Simulation summary

## CuAl3 (Pm-3m, no. 221)
DFT-HSE06 results
remark: doubtful: it includes the strain energy of another functional's geometry
formation energy: -0.03 eV atom⁻¹

## RuPt7 (Fm-3m, no. 225)
revTPSS results
formation energy: 0.04 eV atom⁻¹

## CaSr5As4 (P-3m1, no. 164)
DFT-r2SCAN results
formation energy: -1.32 eV atom⁻¹

## Hf2PtS4Se2 (P3m1, no. 156)
HSE06+D3(BJ) results
remark: doubtful: it includes the strain energy of another functional's geometry
formation energy: -1.33 eV atom⁻¹